cubic diamond (C), substitutional Au, charge +2, spin 1/2, about C3v symmetry, nucleus: Au with 7 C at 1.89 to 2.54 Å, part of the defect, 1.89 Å from the atom with the most spin
functional: DD-PBE0 on HSE06 geometries
net spin within the atom's Voronoi cell: 0.163 electrons

β-ZrF4(100) plus one ZrF4 formula unit, ligand transfer F* + TiCl4 → Cl* + TiFCl3, which hands Cl to the added Zr atom (originally bonded to 6 F; already with 1 Cl in place of as many F), surface area of 1.54 nm² per cell
functional: r2SCAN+rVV10
remark: not checked against measurements
pre-reaction adsorption energy, negative for a bound state: -1.15 eV
ΔEr from isolated reactants to desorbed products: 0.07 eV
energy of the adsorbed product state with respect to the separated reactants: -0.92 eV
ΔE_des of the gaseous product: 0.99 eV

a-GaZnO (Ga:Zn = 2:1), O atom (of a hydroxyl; neighbours Zn at 1.89 Å (which has 4 O), Zn at 1.89 Å (4 O); H at 0.992 Å; 0.99 Å from the defect) at interstitial H (charge +1; as a hydroxyl; nearest metals Zn at 2.3 Å, Ga at 2.4 Å, Zn at 2.5 Å, Ga at 2.7 Å and Ga at 3.2 Å)
functional: HSE06 on r2SCAN geometries
remark: such values missed their lab check; a learned potential made the glass; includes a lasting rearrangement of the glass
¹⁷O quadrupolar coupling constant C_Q: 5.87 MHz
EFG asymmetry parameter η: 0.60

GaN (P6_3mc), Mg_Ga at an a-type edge threading dislocation, Burgers vector 1/3⟨11-20⟩, line along [0001], glide plane (1-100), core structure: 8 ring, one defect per 10.4 Å of line
functional: DFT-r2SCAN
remark: not checked against measurements
(0/-1) transition level above the bulk valence band maximum for the defect at the dislocation core: 0.59 eV
ε(0/-1) − E_VBM in the bulk: 0.07 eV

bulk MgF2 crystal (P42/mnm), etch reaction MgF2(s) + 2 CH3OH(g) → Mg(OCH3)2(g) + 2 HF(g)
functional: rev-vdW-DF2//r2SCAN+rVV10
remark: only r2SCAN+rVV10 has a lab check's verdict
overall ΔE per removed atom: 5.17 eV

F diffusion in bulk hcp Ru
functional: DFT-r2SCAN
remark: this method missed its lab check
diffusion activation energy Q, including any defect formation: 1.94 eV

Cu (Fm-3m), cleavage through a sheet of In on Cu sites in the (100) plane, 3.92 In per nm² or 1 per 4 primitive cells of the plane, neutral cell, cut between atomic planes 1.79 Å apart
functional: DFT-r2SCAN
cohesive stress at a rigid separation of 0.25 Å: 15.4 GPa
cohesive stress at a rigid separation of 0.45 Å: 19.6 GPa
cohesive stress at a rigid separation of 0.55 Å: 20.0 GPa
cohesive stress at a rigid separation of 0.65 Å: 19.6 GPa
cohesive stress at a rigid separation of 0.9 Å: 17.3 GPa
cohesive stress at a rigid separation of 1.4 Å: 10.5 GPa

TiO2 glass, reaction Ti-O + CH3OH → Ti-OCH3 + H-O of one molecule with one Ti-O bond, one typical bond, r = 1.95 Å, θ(Ti–O–Ti) = 107°/135° to it, nearest neighbors of attacked Ti: 6 O, of leaving O: 3 Ti
functional: PBE0-D3(BJ) on r2SCAN+rVV10 geometries
remark: not checked against measurements; a learned potential made the glass; other bonds change too; the search is unsure in glasses with a metal
energy of the unreacted molecule adjacent to the bond vs. the isolated molecule and guest-free glass: 2.81 eV

HfZrO4 (Pc), Al on Zr's site next to Ta on Hf's site, an ordered alloy, in its lowest form at each charge
functional: DFT-HSE06
remark: the supercell may bias an open shell's anisotropy; a charge isn't stable at this strain; not checked against measurements
formation enthalpy change of the defect in charge state -1 with +2% equibiaxial strain in the (001) plane, Fermi energy at the valence-band edge: 198 meV

a shorted capacitor of wurtzite Al0.86Sc0.14N (0001) between N-ended WN(0001) electrodes, 8 cation planes thick, ordered alloy with zigzag chains of the rarer cation, NiAs-type WN strained to fit the film, abrupt single-domain model
functional: r2SCAN+rVV10
remark: not checked against measurements; an electrode reconstructed
out-of-plane electric field in the film (negative when opposite to the polarization): 1.9 MV/cm

fluorinated monoclinic HfO2(001), with 7.6 bridging F per nm², F atom (in F5Mo; bonded to Mo; F-Mo 1.81 Å; one of 3 alike) of reacted MoF6 (split into F5Mo (on Hf and O) and F (on Hf)), coverage 0.95 per nm²
functional: r2SCAN on r2SCAN+rVV10 geometries
remark: one of several forms of this termination; the surface is metastable, as it has a lower form; other products may be lower; less sure, as electrons probably drifted into a level that the hole pulls down
Q_Bader of F (final state, incl. core-hole charge): 0.06 e
adsorbate Bader electron gain in the core-hole state (overstates charge transfer): 0.31

oxygen vacancy (V_O) in amorphous indium gallium tin oxide with In:Ga:Sn = 4:1:1, site mean
functional: DFT-r2SCAN
remark: a learned potential made the glass; probably too shallow; leaves out levels buried in the valence band, so may be too shallow; some of its traps are shallow in r2SCAN, and may ionise in a larger cell
EKS − E_CBM for the filled defect level, q = 0: -0.43 eV

a shorted capacitor of wurtzite Al0.67Sc0.33N (0001) between Pt(111) electrodes, 8 cation planes thick, ordered alloy with zigzag chains of the rarer cation, fcc Pt strained to fit the film, single domain, with 1/3 F added for each outermost cation at its top interface, polarized toward the top interface, planes counted from the interface that the polarization points away from
functional: r2SCAN+rVV10
remark: not checked against measurements
out-of-plane polar offset Δz(cation–anion) at cation plane 1: 0.41 Å
out-of-plane polar offset Δz(cation–anion) at cation plane 2: 0.48 Å
out-of-plane polar offset Δz(cation–anion) at cation plane 3: 0.47 Å
out-of-plane polar offset Δz(cation–anion) at cation plane 4: 0.47 Å
out-of-plane polar offset Δz(cation–anion) at cation plane 5: 0.48 Å
out-of-plane polar offset Δz(cation–anion) at cation plane 6: 0.47 Å

Si3N4 (P31c), α-Si3N4 structure type, [2-1-10] uniaxial tensile loading, transverse and shear stresses relaxed
functional: DFT-r2SCAN
true stress at 15% elongation: 47.5 GPa
true stress at 17.5% elongation: 52.2 GPa
true stress at 18.4% elongation: 52.9 GPa
true stress at 18.8% elongation: 53.0 GPa
true stress at 19.1% elongation: 52.8 GPa

c-Si, B–Se defect pair (B(Si)–Se(Si)), 0 charge state, S = 1/2, symmetry close to Cs
functional: PBEsol on HSE06 geometries
remark: probably depends on the cell's size
summed spin population Σρ(B): 0.07 electrons
summed spin population Σρ(Se): 0.04 electrons
summed spin population Σρ(Si): 0.89 electrons

Si2N2O (Cmc21), Co migration by the interstitial mechanism, path: the lowest for long-range travel along one line, charge +1
functional: DFT-HSE06
remark: a rival form or path lies close; the supercell may bias an open shell's anisotropy; not checked against measurements
ΔP_min, lowest principal value of the transition-state elastic dipole tensor less the orientational average of the ground-state one (P > 0 for expansion): 3.3 eV
second-largest eigenvalue of the migration dipole tensor P_sad − ⟨Pgs⟩, ground state averaged over its orientations, positive sign for dilation: 3.5 eV
maximum eigenvalue of the elastic dipole difference P_saddle − ⟨Pgs⟩, with ⟨ ⟩ the average over orientations (positive = expansive): 6.9 eV

aqueous [Fe(C3H3O4)(H2O)5]⁺, octahedral, quintet, ligand bound by 1 carboxyl O, protonated at carboxyl O; ligand, in any protonation state: malonate
functional: B3LYP-D4/C-PCM with no outer waters
Fe–O(carboxyl) distance: 2.063 Å
d_min(Fe–OH2): 2.164 Å
maximum Fe–O(water) bond length: 2.198 Å

VN (P-6m2), Rh diffusing by the vacancy mechanism, N-site species + V_N pair, chemical-potential range cut off by elemental precipitation or spontaneous vacancies, stability against other compounds not imposed
functional: RPBE on r2SCAN geometries
remark: the same calculation in r2SCAN missed its lab check; may not be converged with the cell's size; an upper bound; diffusion in real samples may be far faster
Q with thermal equilibrium vacancies (V-rich limit): 3.23 eV
Q with thermal equilibrium vacancies (N-rich limit): 5.18 eV

4H-SiC, Ga–Mg defect pair (Ga(Si)–Mg(Si)), 4H polytype, charge 0, spin 3/2, on the hexagonal site of Si and the quasi-cubic site of Si, about Cs symmetry, nucleus: C with 3 Si at 1.85 to 1.87 Å and 1 Mg at 2.12 Å, 3.52 Å from the atom with the most spin, mean of 2 alike
functional: DFT-HSE06
A(¹³C) principal value (smallest in magnitude): -2.08 MHz
intermediate-magnitude principal value of the ¹³C hyperfine tensor: -2.26 MHz
¹³C hyperfine tensor eigenvalue with the largest absolute value: 42.0 MHz
core contribution to A_iso(¹³C): -17.5 MHz

amorphous SiO2 with a surface OH density of 4.1 nm⁻², reaction O-H* + O-Sn(OH)3* → (O)2Sn(OH)2* + H2O (condensation; following O-H* + SnCl4 → O-SnCl3* + HCl and then O-SnCl3* + H2O → O-SnCl2(OH)* + HCl and then O-SnCl2(OH)* + H2O → O-SnCl(OH)2* + HCl and then O-SnCl(OH)2* + H2O → O-Sn(OH)3* + HCl; the grafted Sn is bonded to one O and one OH of the surface), in-plane supercell area of 1.45 nm²
functional: r2SCAN+rVV10
remark: one patch of a glass that a learned potential made
final length of the Sn-O bond formed in the reaction: 1.95 Å

HI adsorbed on the Al-terminated Al3Ti(110) surface pre-covered by 6.4 I nm⁻², in-plane cell area 1.4 nm²
functional: RPBE//rev-vdW-DF2
remark: the same calculation in rev-vdW-DF2 missed its lab check on clean surfaces; an adsorbed state may be short-lived; the layer has a lower arrangement that the search missed
ΔΔE_ads vs. clean surface (positive = weaker binding): 0.03 eV

clean (100)-oriented MgO surface, F atom (in C4F5; bonded to C; F-C 1.37 Å) of reacted hexafluorobutadiene (split into C4F5 (on Mg and O) and F (on Mg)), areal coverage of 0.71 per square nanometer
functional: r2SCAN ΔSCF on r2SCAN+rVV10 geometries
remark: its lab check passed, but had no case like this; other products may be lower
F 1s binding energy (referenced to the vacuum level of the adsorbate-free surface, calibrated to one measured line): 691.26 eV

(2×1) Ge(100) with one chlorine atom chemisorbed on each atom of the surface dimers, etch step (*Ge)2GeCl2 + H2O(g) → (*Ge)GeCl2(OH) + *GeH (H2O breaking the Ge-Ge back bond; once the site has reacted with 1 Cl2), simulation cell of 1.28 nm²
functional: r2SCAN+rVV10
remark: this method missed its lab check on barriers; a higher saddle may lie on the way; includes the strain of a crowded layer; the saddle covers only a later part of the step; the saddle covers only part of the step
back-reaction barrier: 0.68 eV

bare WC(0001), ending in W, ordered monolayer of the thiol C8H18S (R-SH → RS* + ½ H2, R = octyl), 4.55 molecules per nm², 1 per cell
functional: optB88-vdW on rev-vdW-DF2 geometries
remark: this kind of calculation missed its lab check; such changes were mostly too negative; noisy by about 0.05 eV
ΔΦ: -2.23 eV